formula & space group & case & method & remark & result \\
\hline
bare Si(100), with buckled dimers (p(2×2)) & - & one impact of a neutral 35 eV Ar atom, incident along the normal, aimed at a point 0.1 Å from the highest Si atom, on a line that passes 0.10 Å from Si at the top and 1.82 Å from Si 1.4 Å below the top, slab at 0 K & PBEsol on r2SCAN geometries & not checked against measurements; one trajectory, not a mean & lasting energy change (of the relaxed slab and whatever left it, at rest, over the untouched slab and the free projectile) 3.24 eV \\
BN & F-43m & vacancy of B next to a vacancy of N, charge +2, spin 1, about C3v symmetry, nucleus: B with 4 N at 1.52 to 1.58 Å, 1.52 Å from the atom with the most spin, mean of 6 alike & DFT-HSE06 & in a test radical the isotropic part was over 25% off the all-electron value & isotropic ¹¹B hyperfine coupling a -7.44 MHz; axial ¹¹B hyperfine coupling b (A∥ = a + 2b) 1.49 MHz \\
AlH* dissociation to Al* and H* on Al-terminated Al$_{3}$Ta(110) & - & - & harmonic transition-state theory on r2SCAN+rVV10//rev-vdW-DF2 & the same calculation in rev-vdW-DF2 missed its lab check on barriers & log10 of the forward rate constant in s⁻¹ (200 °C) 12.5; log10 of the forward rate constant in s⁻¹ (300 °C) 12.7; log10 of the forward rate constant in s⁻¹ (400 °C) 12.7; log10 of the backward rate constant in s⁻¹ (300 °C, per site at unit coverages) 11.2 \\
amorphous InGaZnO4 of low density (5.24 g/cm³) & - & O atom (bonded to 2 Ga and 1 Zn; 3.86 Å from the defect) at an O vacancy holding one H (charge +1; as H on metal; the missing O was bonded to 1 In, 1 Ga and 1 Zn; nearest metals Zn at 1.9 Å, In at 2.2 Å, Zn at 2.7 Å, Ga at 2.9 Å and In at 3.2 Å) & DFT-r2SCAN & such values missed their lab check; a learned potential made the glass & quadrupole coupling C_Q of ¹⁷O 4.89 MHz; field-gradient asymmetry η 0.42 \\
tetragonal AuNa$_{2}$ & I4/mcm & cell and coordinates from the r²SCAN meta-GGA & r2SCAN + Boltzmann transport with a constant mean free path & not checked against measurements & transverse orbital magnetoresistance Δρ/ρ (averaged over three axes, with field times mean free path at 100 T nm) 2.2 %; transverse orbital magnetoresistance Δρ/ρ (averaged over three axes, with field times mean free path at 1000 T nm) 49 %; longitudinal orbital magnetoresistance Δρ/ρ (averaged over three axes, with field times mean free path at 100 T nm) 1.2 %; longitudinal orbital magnetoresistance Δρ/ρ (averaged over three axes, with field times mean free path at 1000 T nm) 16 % \\
amorphous hydrogenated silicon carbonitride (a-SiCN:H) containing 39 at.% hydrogen (Si$_{36}$N$_{22}$C$_{28}$H$_{54}$ model) & - & reaction Si-H + HCl → Si-Cl + H2 of one molecule with one Si-H bond, cleavage of one 1.49 Å bond chosen for a low-lying transition state, between an attacked Si bonded to 1 H, 1 N and 2 C and a leaving H bonded to 1 Si & r2SCAN+rVV10 & this method missed its lab check on reaction energies; the glass is a bond-switching model & free energy of reaction (each gas at 1 bar, with the by-product removed to the gas, 25 °C) -1.13 eV; free energy of reaction (each gas at 1 bar, with the by-product removed to the gas, 400 °C) -1.05 eV; free energy of reaction (each gas at 1 bar, with the by-product removed to the gas, 900 °C) -0.97 eV \\
methylated amorphous SiO$_{2}$ with 2.8 Si-CH$_{3}$/nm² and 1.4 OH/nm² (model of SiOCH) & - & reaction OH* + MeSO3H → O3SMe* + H2O (MeSO3H = methanesulfonic acid), 1.45 nm² supercell, gas pressure 10 Pa & transition-state theory on HSE06-D3(BJ)//r2SCAN+rVV10 & r2SCAN+rVV10 missed its lab check on sticking probabilities; a higher saddle may lie on the way; a lower path may exist; one patch of a glass that a learned potential made; the saddle covers only part of the step; the slab may have a lower form & log10 of the net rate per site in s⁻¹, ignoring competing reactions (150 °C) -2.0; log10 of the net rate per site in s⁻¹, ignoring competing reactions (250 °C) -1.9; log10 of the net rate per site in s⁻¹, ignoring competing reactions (350 °C) -1.8; log10 of the net rate per site in s⁻¹, ignoring competing reactions (450 °C) -1.7 \\
(100) LiF & - & reaction Li* + NMe3(g) → Li(NMe3)* at a top Li atom (originally bonded to 5 F), surface unit cell of 1.18 nm² & rev-vdW-DF2//r2SCAN+rVV10 & not checked against measurements & reaction energy of the ligand's uptake -0.48 eV \\
Al-terminated NiAl(100) surface with one Al atom at 5.7 Å depth replaced by Cl & - & - & BEEF-vdW on rescaled rev-vdW-DF2 geometries & the same calculation in rev-vdW-DF2 missed its lab check on pure metals; the clean slab may be magnetic & substitution energy (Cl taken from gaseous HCl minus ½ H2, Al returned to solid Al) 4.70 eV \\
hydrogenated amorphous carbon (a-C:H) with 36% H (modelled as C96H54) & - & one N2 molecule, at one cell's lowest site, centred 2.33 Å from the nearest atom of the undisturbed glass, closest contact N to H 2.41 Å, at rest & r2SCAN+rVV10 & the glass is a bond-switching model; for the intact gas, which may also react with the glass & Bader charge of the molecule -0.05 e; bond length in the molecule 1.113 Å; largest displacement of an atom of the glass 0.19 Å; strain energy of the glass 0.03 eV \\
monoclinic P21/c ZrO$_{2}$ with 6.25% Al substitution on the cation sublattice and, on the O sublattice, 1.56% charge-compensating plus 3.12% uncompensated vacancies & - & σ = 0, single SQS configuration, Zr$_{30}$Al$_{2}$O$_{61}$ & DFT-PBEsol & not checked against measurements & calculated band gap (counting any defect levels) 0.6 eV \\
the reaction PtCl2(CO)2(g) + Si2H6(g) → PtSi(s) + SiCl2(g) + 2 CO(g) + 3 H2(g) & - & - & RPBE//rev-vdW-DF2 & this method missed its lab check, putting depositions too far uphill & electronic reaction energy -0.25 eV; reaction free energy with each gas at 1 bar (200 °C) -2.86 eV; reaction free energy with each gas at 1 bar (300 °C) -3.34 eV; reaction free energy with each gas at 1 bar (400 °C) -3.83 eV \\
the reaction Mo(acac)3(g) + 3/4 (CH3)2NNH2(g) → Mo(s) + 3/4 CH3NCH2(g) + 45/8 C2H4(g) + 3 CO2(g) + 3/4 HCN(g) & - & acac: acetylacetonate & RPBE//rev-vdW-DF2 & this method missed its lab check, putting depositions too far uphill & electronic reaction energy 3.34 eV; reaction free energy with each gas at 1 bar (200 °C) -3.53 eV; reaction free energy with each gas at 1 bar (300 °C) -4.83 eV; reaction free energy with each gas at 1 bar (400 °C) -6.11 eV \\
gaseous SiCl3I⁻ & - & doublet, anion of: trichloroiodosilane & ωB97X-D3(BJ) & - & highest Hirshfeld spin population on one Cl atom 0.15; Hirshfeld spin population on the I atom 0.34 \\
Ti site occupied by Al in a stack of amorphous HfO$_{2}$ between two TiN(001) contacts & - & outermost electrode layer at interface 1, site coordinated by 5 N + 1 O, 8.6×10¹³ cm⁻² & LAK & one site in one model; only its sign was checked against measurements & shift of the electron barrier (positive if the effective work function rises) -0.03 eV \\
an O vacancy holding one H in amorphous In-Ga-Zn oxide (In:Ga:Zn = 5:1:3) & - & mean over sites, Fermi level at the conduction band minimum, against ½O2 and ½H2 & DFT-HSE06 & a learned potential made the glass; not checked against measurements; some of its traps are shallow in r2SCAN, and may ionise in a larger cell & formation energy (charge -1) 4.90 eV \\
rock-salt GaN with 12.5% of the cations replaced by Zn and 4.17% of the N atoms removed for charge neutrality & - & σ = 0, single SQS configuration, Ga$_{42}$Zn$_{6}$N$_{46}$ & DFT (LDA) & not checked against measurements & lattice constant a 4.214 Å \\
gaseous AsH2(SMe) & - & name: (methanethiolato)arsine & ωB97X-D3(BJ) & - & Hirshfeld charge on the As atom 0.11 e; Hirshfeld charge on each lone H on the central As -0.02 e; Hirshfeld charge on the methanethiolato ligand -0.08 e \\
oxygen vacancy near the a-Al$_{2}$O$_{3}$/a-InGa$_{3}$Zn$_{2}$O$_{8}$ interface & - & layer: amorphous Al$_{2}$O$_{3}$, distance from interface 2: 0.4 Å, bonded atoms: 2 Al + 1 Ga + 1 In & HISS & one site in one model; a metastable level in HSE06; a nearby site is lower; a lower state of another sort isn't counted; the same calculation in HSE06 missed its lab check & transition level above valence band of amorphous InGa3Zn2O8 (+1/0) 3.34 eV \\
cubic Cu & Fm-3m & In_Cu at the (111) extrinsic stacking fault & DFT-r2SCAN & - & Bader charge of In (on the site nearest the fault plane) 0.42 e; distance from In to its nearest atom (on the site nearest the fault plane) 2.603 Å; Bader charge of In (far from the fault) 0.42 e; distance from In to its nearest atom (far from the fault) 2.603 Å; relaxation volume (far from the fault) 9.8 Å³ \\
TiB2 & P6/mmm & dissolved W, rich limits set by the pure elements or spontaneous vacancies, ignoring other compounds & RPBE on r2SCAN geometries & the same calculation in r2SCAN missed its lab check; may not be converged with the cell's size; this route is in doubt & equilibrium activation energy of diffusion by Ti vacancies, from its most stable site (Ti-rich) 11.81 eV; equilibrium activation energy of diffusion by Ti vacancies, from its most stable site (B-rich) 8.71 eV \\
gaseous ethylene glycol & - & O atom (bonded to H and C; O-C 1.42 Å), free gas-phase molecule & r2SCAN on r2SCAN+rVV10 geometries & - & Bader charge of O (ground state) -1.18 e; Bader charge of O (with the core hole, counting its charge) -0.70 e \\
CrB-type CaSi & Cmcm & (011) top surface, current in that plane and perpendicular to [100], single crystal with fully diffuse surfaces & r2SCAN + a Boltzmann size-effect model & not checked against measurements; its bulk resistivity comes from a calculation that missed its lab check & square-wire resistivity at 295 K (5 nm wide) 157 μΩ cm; square-wire resistivity at 295 K (10 nm wide) 109 μΩ cm; square-wire resistivity at 295 K (20 nm wide) 84.4 μΩ cm \\
short-circuited SrRuO$_{3}$/BaTiO$_{3}$/SrRuO$_{3}$ (001) capacitor with a tetragonal P4mm film and SrO-terminated electrodes & - & 17 cation planes thick, ending in TiO2, cubic perovskite SrRuO3 strained to fit the film, abrupt single-domain model, with Al in place of all the outermost cations at its top interface, polarized toward the top interface, at the interface that the polarization points toward & r2SCAN+rVV10 & not checked against measurements & areal density of contacts from the film's Al to the electrode's O 6.4 per nm²; shortest length of contacts from the film's Al to the electrode's O 1.92 Å; mean length of contacts from the film's Al to the electrode's O 1.92 Å; areal density of contacts from the film's O to the electrode's Sr 25.4 per nm²; shortest length of contacts from the film's O to the electrode's Sr 2.58 Å; mean length of contacts from the film's O to the electrode's Sr 2.58 Å \\
hexagonal InN & P6$_{3}$mc & Ca solute atom at an In lattice site near the I1 SF on (0001), q = -1 & DFT-r2SCAN & not checked against measurements & segregation energy (on the site nearest the fault plane, negative if bound, from the side of the polar fault on which the guest's energy is lower) 0.072 eV; segregation energy (on the lowest site near the fault, negative if bound, from the side of the polar fault on which the guest's energy is lower) 0.000 eV \\
polar orthorhombic (Pca21) HfO2 with Fe on 18.8% of the cation sites and compensating vacancies on 4.69% of the O sites & - & stress-free, one quasi-random Hf26Fe6O61 cell, single domain, axis 1 the long one and 3 along the polarization as counted from fluorite & r2SCAN+rVV10 & not checked against measurements & piezoelectric constant d33 -3.0 pm/V; piezoelectric constant d31 -4.7 pm/V; piezoelectric constant d32 -1.9 pm/V; piezoelectric constant d15 -2.5 pm/V; piezoelectric constant d24 7.2 pm/V; piezoelectric constant d33,f of a clamped film (along c) -4.52 pm/V \\
As replacing Si at the coherent interface between C54-TiSi$_{2}$(001) and O-terminated α-quartz SiO$_{2}$(0001) & - & substituting for Si 3.4 Å from the interface plane, one solute atom per 0.59 nm², matched at 1:1 surface cells, rotated by 0.1°, SiO2 strained by -2.9% and -3.4%, with a the shortest axis and c the longest & DFT-r2SCAN & not checked against measurements; an idealized interface, with no sites tried inside the SiO2 & segregation energy from a substitutional site in bulk TiSi2 (negative if bound) 0.07 eV \\
B2 adsorbed on Al/Sc-terminated Al3Sc(111) & - & - & RPBE//rev-vdW-DF2 & the same calculation in rev-vdW-DF2 missed its lab check; the surface itself rearranges; an adsorbed atom has sunk below the surface & formation energy (against BH3(g) and H2(g)) -1.08 eV \\
polar orthorhombic (Pca21) ZrO2 with Gd on 6.25% of the cation sites, Ce on 3.12% of the cation sites and compensating vacancies on 1.56% of the O sites & - & stress-free, one quasi-random Zr29Gd2CeO63 cell, single domain, axis 1 the long one and 3 along the polarization as counted from fluorite & DFT-PBEsol & not checked against measurements & piezoelectric constant d33 -2.5 pm/V; piezoelectric constant d31 -0.6 pm/V; piezoelectric constant d32 -3.5 pm/V; piezoelectric constant d15 -1.6 pm/V; piezoelectric constant d24 11.0 pm/V; piezoelectric constant d33,f of a clamped film (along c) -3.89 pm/V \\
clean germanium (001) surface with a 2×1 reconstruction & - & reaction Ge2H6(g) → GeH3* + GeH3* (dissociative adsorption; the two halves go to facing atoms of two dimer rows) at whichever two nearby dimer atoms give the lowest path (bare Ge and bare Ge), surface cell area 2.56 nm² & r2SCAN+rVV10 & not checked against measurements & adsorption energy before reaction (negative if bound) -0.61 eV; reaction energy (from the separated reactants to the product) -1.55 eV; reaction energy (from the separated reactants to the product, at the best site found) -1.97 eV \\
gas-phase ligand exchange between In(CH$_{3}$)$_{3}$ and SiCl$_{4}$ to form In(CH$_{3}$)$_{2}$Cl and SiCl$_{3}$CH$_{3}$ & - & - & r2SCAN-D4//ωB97X-D3(BJ) & not checked against measurements & activation enthalpy at 298 K (from separated reactants, singlet path) 89.0 kJ/mol \\
amorphous Ga2O3 & - & O atom (neighbours Ga at 1.79 Å (which has 4 O), Ga at 1.86 Å (3 O), Ga at 1.89 Å (4 O); 2.98 Å from the defect) at an O vacancy (charge +1; the missing O was bonded to 3 Ga; nearest metals Ga at 1.8 Å, Ga at 2.1 Å, Ga at 3.0 Å, Ga at 3.2 Å and Ga at 3.3 Å) & DFT-r2SCAN & not checked against measurements; a learned potential made the glass; this form is never the stable one in HSE06 & isotropic ¹⁷O hyperfine coupling -43.2 MHz; principal ¹⁷O hyperfine value (smallest in size) -35.0 MHz; principal ¹⁷O hyperfine value (middle in size) -35.5 MHz; principal ¹⁷O hyperfine value (largest in size) -59.0 MHz \\